Computed values

Compound  Symmetry  Case  Theory  E_vac − E_F [eV]
RuTa₂  P4/mmm  (110) surface plane, t_film = 9.0 Å  DFT (LDA)  4.76